DFT results

formula  symmetry  system  functional  remark  result
V6IrGa  Pm-3  neutral V vacancy, 32-atom cell  HSEsol  -  mean density of states in a window of roughly ±0.4 eV centred on E_F 0.645 states/eV per atom
Ru3Co4Ge2Si2  P3m1  -  DFT-PBEsol  -  mean density of states in a window of roughly ±0.4 eV centred on E_F 1.003 states/eV per atom; spin polarization around the Fermi energy -11.52 %; highest spin moment of any atom 1.293 Bohr magnetons
AlMo4TiW2  R-3m, rhombohedral  neutral titanium vacancy (V_{Ti}), 32-atom cell, from the pure elements  DFT-HSE06  doubtful: it includes the strain energy of another functional's geometry  formation energy E_f 4.38 eV
CrIrNi(0 1 0) surface  P21/m, monoclinic  10.4 Å film  DFT (LDA)  -  work function Φ 5.53 eV
HfTe6Ti2  P-31m, trigonal  -  rVV10  -  lowest optical phonon frequency at Γ (imaginary shown as negative) 64.67 1/cm
Mo3V3W2(1 0 0) surface  Immm, orthorhombic  4.6 Å film  HISS  -  theoretical E_g 0.00 eV
SbSi2Te3Y6  P-1, triclinic  neutral antimony antisite on the tellurium site (Sb_{Te}) (site 1 of 2), 36-atom cell, from the pure elements  DFT (LDA)  doubtful: it includes the strain energy of another functional's geometry  formation energy E_f 0.72 eV
CdBi2PbO6  R3  H substituting for O (site 1 of 2), 1 in 24  DFT-PBEsol  -  net spin magnetisation per cell 1 Bohr magnetons; highest spin moment of any atom 0.182 Bohr magnetons